DFT results

## Mn1 Pd2 Pt2 Ru3 (No. 47)
DFT (LDA) results
remark: not the ground state
density of states within about 0.2 eV of the Fermi energy: 1.189 states/eV per atom
near-EF spin polarization: 14.03 %
largest on-site spin moment: 1.359 μB

## Al3 Cu1 (No. 221)
DFT-PBEsol results
density of states within about 0.2 eV of the Fermi energy: 0.359 states/eV per atom
mean magnitude of the group velocity on the Fermi surface: 12.13 10⁵ m/s
G_Hill: 39.13 GPa
VRH-averaged elastic modulus E: 103.9 GPa
second-order elastic constant C11: 177.0 GPa
second-order elastic constant C12: 62.39 GPa

## HgPbS2 (P4/mmm)
DFT-PBEsol results
density of states within about 0.2 eV of the Fermi energy: 0.227 states/eV per atom
mean magnitude of the group velocity on the Fermi surface: 7.202 10⁵ m/s
G_Hill: 25.11 GPa
VRH-averaged elastic modulus E: 66.88 GPa
second-order elastic constant C11: 98.43 GPa
second-order elastic constant C12: 60.81 GPa

## B1 Hf1 N1 Ti1 (No. 160)
DFT-PBE results
density of states within about 0.2 eV of the Fermi energy: 0.223 states/eV per atom
mean magnitude of the group velocity on the Fermi surface: 4.178 10⁵ m/s

## bismuth monotelluride (No. 166), +1% biaxial strain in the (0001) plane
WC results
density of states within about 0.2 eV of the Fermi energy: 0.650 states/eV per atom

## B2 TiRu (Pm-3m)
DFT (LDA) results
density of states within about 0.2 eV of the Fermi energy: 0.275 states/eV per atom
mean magnitude of the group velocity on the Fermi surface: 6.836 10⁵ m/s
G_Hill: 117.7 GPa
VRH-averaged elastic modulus E: 305.1 GPa
second-order elastic constant C11: 467.5 GPa
second-order elastic constant C12: 140.3 GPa

## rock-salt ScS (Fm-3m), +3% biaxial strain in the (111) plane
DFT-PBE results
density of states within about 0.2 eV of the Fermi energy: 0.546 states/eV per atom
mean magnitude of the group velocity on the Fermi surface: 6.864 10⁵ m/s
strain energy Es: 12.93 meV/atom
average of the two in-plane principal stresses (tension taken as positive): 4.009 GPa

## La1 Ni2 Si2 (No. 139)
DFT-PBEsol results
density of states within about 0.2 eV of the Fermi energy: 0.759 states/eV per atom